| crystal | symmetry | case | method | density of states within about 0.2 eV of the Fermi level [states/eV per atom] | energy relative to the unstrained cell [meV/atom] | uniaxial stress, positive in tension [GPa] |
|---|---|---|---|---|---|---|
| CoNi2Si6 | Immm | +2% uniaxial strain along [010] | r2SCAN | 0.126 | 1.853 | 2.598 |